First-principles data

Within DFT (PBEsol), CN2Ta3 in #25 (-2.4% axial strain in the [100] direction) is found to have a density of states within about 0.4 eV of the Fermi energy of 0.243 states/eV per atom, an E_strain of 13.52 meV per atom and a σ_uniaxial (tensile > 0) of -15.99 GPa. Within PBEsol+D3, In3GaSb4 in Cm (remark: doubtful: it includes the strain energy of another functional's geometry) is found to have an enthalpy of formation of -0.1 eV/atom. Within optB88-vdW, lithium metathiogermanate (Li2GeS3) in #9 (remark: doubtful) is found to have an average electron effective mass of 0.58 m₀. Pb5Se6Sn in #10 (ε_biax = -0.8% in the (010) plane) was studied in r2SCAN meta-GGA, where its theoretical Eg equals 0.2 eV. Within PBE+U, Rb2MgFeF6 in R-3m is found to have a cell length a of 6.070 Å and a c of 29.36 Å. barium iodide (BaI2) in #225 was studied in TPSS, where its theoretical Eg equals 3.9 eV. Within DFT (PBEsol), ordered SnSe0.2Te0.8 in #139 is found to have an enthalpy of formation of -0.3 eV/atom. NaCl-type lanthanum antimonide was studied in MACE-MPA-0 (machine-learned potential), where its vL (polycrystal) equals 3.869 km s⁻¹, its polycrystalline transverse sound velocity equals 2.267 km s⁻¹ and its elastic-constant Debye temperature TD equals 228.0 K. Measurements on it find a Debye temperature of 190 K (NaCl type, single crystal). Within MACE-MPA-0 (machine-learned potential), Pb4As2O in I4/mmm is found to have a lowest zone-centre optic mode frequency (negative when imaginary) of -150.7 cm⁻¹. TiW in #221 (+2.4% axial strain in the [111] direction) was studied in r2SCAN meta-GGA, where its atomic volume equals 16 Å³ per atom. ordered GaP0.5As0.5 in #6 (+2.4% equibiaxial strain in (010), other strain components zero) was studied in DFT (PBE), where its E_strain equals 13.20 meV per atom and its average in-plane stress (tensile positive) equals 3.713 GPa. Co2LiO3 in #15 was studied in HSE06 hybrid DFT, where its maximum site-projected spin moment equals 2.589 μB. Within PW91, Co3Cu3NiZn in #187 (at 8 GPa) is found to have a magnetic moment per atom of 0.6 μB per atom. Mo2NbSi10W2 in #69 was studied in PET-OMAD-S (machine-learned potential), where its enthalpy of formation equals -0.5 eV/atom. Within DFT (PBEsol), Mo3Ni in #10 is found to have a density of states within about 0.2 eV of the Fermi energy of 0.891 states/eV per atom and a mean Fermi velocity ⟨vF⟩ of 3.543 10⁵ m/s. Within DFT (PBEsol), Ag2I3Tl in #63 is found to have an atomic volume of 35 Å³ per atom. PbSe2Sr in #166 was studied in DFT-LDA, where its elastic-constant Debye temperature TD equals 230.6 K. Within r2SCAN meta-GGA, NiCu2Al6 in P-3m1 is found to have a density of states within about 0.2 eV of the Fermi energy of 0.314 states/eV per atom. CdMg3O6Zn2 in #8 was studied in SevenNet-0 (machine-learned potential), where its VRH shear modulus G equals 37.48 GPa, its VRH Young's modulus equals 101.4 GPa, its Poisson's ratio (Voigt–Reuss–Hill average) equals 0.353, its vL (polycrystal) equals 6.140 km s⁻¹, its polycrystalline transverse sound velocity equals 2.926 km s⁻¹ and its elastic-constant Debye temperature TD equals 416.4 K. Within rev-vdW-DF2, Ge2SSe in Pmc21 is found to have an atomic volume of 22 Å³ per atom. Janus SnSSe in P3m1 (+0.5% biaxial strain in the (0001) plane) was studied in PET-OMAD-S+D3(BJ) (machine-learned potential), where its E_strain equals 0.358 meV per atom and its average in-plane stress (tensile positive) equals 0.533 GPa. Mo3NbS7Se in #156 (ε_biax = +0.5% in the (0001) plane) was studied in GFN1-xTB (tight binding) (remark: doubtful: it relaxed to a cell whose proportions differ from the given one's by over 8%), where its density of states within about 0.4 eV of the Fermi energy equals 0.260 states/eV per atom, its E_strain equals 0.540 meV per atom and its average in-plane stress (tensile positive) equals 0.856 GPa. CdMgO4Sn2 in #156 was studied in DFT (PBE), where its atomic volume equals 18 Å³ per atom. Within rigid-ion Morse (force field), wurtzite ZnO in P63mc (+1.5% biaxial strain in the (0001) plane) is found to have an E_strain of 2.827 meV per atom and an average in-plane stress (tensile positive) of 2.496 GPa.